Calculated properties

Within PBEsol, Lu3NbN4 (Cmmm) (remark: without LO-TO splitting) is found to have a highest phonon wavenumber at q = 0 (without LO–TO splitting) of 607 cm-1.
tetragonal CuScS$_2$ (I$\bar{4}$2d, no. 122) (+1.12% shear strain between [001] and [110]) was studied in PBEsol (remark: without LO-TO splitting), where its highest phonon wavenumber at q = 0 (without LO–TO splitting) equals 366 cm-1.